Calculated properties

Crystal	Space group	Method	Result
barium aluminum nitride (Ba3AlN3)	#12	a learned potential, on a structure that the potential relaxed and DFT didn't	volume by a learned potential, on a structure that it relaxed and DFT didn't 19.12 Å³ per atom; formation energy by a learned potential, on a structure that it relaxed and DFT didn't -0.837 eV per atom; energy above rivals by a learned potential, on a structure that it relaxed and DFT didn't 49 meV per atom
Rb2Se2O7	#15	HSE06	calculated least direct gap 5.42 eV